Within r2SCAN+rVV10, the removal of one surface atom as SiCl2(g) on clean p(2×2)-reconstructed Si(100) surface with asymmetric (buckled) dimers after uptake of 1.7 Cl atoms/nm² (1.18 nm² slab cell) (remark: not checked against measurements; an upper bound) is found to have a removal energy of the most easily removed site found, with surface species providing any ligands of 5.39 eV.
The removal of one surface atom as Al(g) on Cl-adsorbed Al(100) (θ = 0.8 Cl/nm², initially adsorbate-free surface) (1.27 nm² slab cell) was studied in rev-vdW-DF2//r2SCAN+rVV10 (remark: not checked against measurements; an upper bound), where its removal energy of the most easily removed site found, with surface species providing any ligands equals 3.48 eV.
Within r2SCAN+rVV10, the removal of one surface atom as Cu(g) on initially bare Cu(111), after adsorbing 1.5 H per nm² (0.66 nm² cell) (remark: not checked against measurements; an upper bound) is found to have a removal energy of the most easily removed site found, with surface species providing any ligands of 5.00 eV.
The removal of one surface atom as HfCl4(g) on amorphous HfO2 with an initial OH coverage of 6.7 nm⁻², after substitution of 3.3 OH/nm² by Cl (1.20 nm² slab cell) was studied in RPBE//r2SCAN+rVV10 (remark: not checked against measurements; a rebuilt layer, which a real surface needn't reach; an upper bound; one patch of a glass that a learned potential made), where its removal energy of the most easily removed site found, with surface species providing any ligands equals 4.83 eV.